DFT results

Within r2SCAN+rVV10, Fm-3m ZrC(100) grown on Fm-3m HoN(100) is found to have a minimum interfacial distance of 2.35 angstrom and an interfacial dipole of 1.06 eV.
Fm-3m Li2Te(110) grown on I-42d CuInS2(110) was studied in r2SCAN+rVV10, where its interface separation energy equals 0.470 J m-2, its minimum interfacial distance equals 2.56 angstrom and its interfacial dipole equals -0.666 eV.
P2/c InNbO4(010) grown on I41/a CaWO4(112) was studied in r2SCAN+rVV10, where its interface separation energy equals 0.861 J m-2, its minimum interfacial distance equals 2.26 angstrom and its interfacial dipole equals 0.0416 eV.
the R-3m RbLuO2(0001)/Pnna BiNbO4(010) interface was studied in r2SCAN+rVV10 with HSE06 band edges, where its ΔEv (RbLuO2 relative to BiNbO4) equals 0.488 eV and its ΔEc (RbLuO2 relative to BiNbO4) equals 1.52 eV.
a Bi2Te2Se/phosphorene heterobilayer was studied in r2SCAN+rVV10, where its binding energy Eb equals 16.9 meV Å⁻², its van der Waals gap equals 3.53 angstrom and its interfacial dipole equals -0.0541 eV.
Within r2SCAN+rVV10 with HSE06 band edges, P63/mmc LaSeF(10-10) with a Fm-3m TiN(100) overlayer (remark: this method failed a lab check: a barrier's change between two metals on one substrate) is found to have an electron injection barrier of 0.0859 eV and a hole injection barrier of 2.36 eV.
Within r2SCAN+rVV10 with HSE06 band edges, the P212121 KAs(010)/R-3m Sb2Te3(0001) interface is found to have a ΔEv (KAs relative to Sb2Te3) of 0.418 eV and a ΔEc (KAs relative to Sb2Te3) of 1.55 eV.
Fm-3m Ir(111) grown on Fm-3m Na2S(111) was studied in r2SCAN+rVV10, where its minimum interfacial distance equals 3.09 angstrom and its interfacial dipole equals 2.22 eV.